At the WC level, the (001) surface of RbLiBr2 (space group P4/nmm) (9.6 Å film) (remark: doubtful: it includes the strain energy of another functional's geometry) shows a surface energy of 0.08 J/m².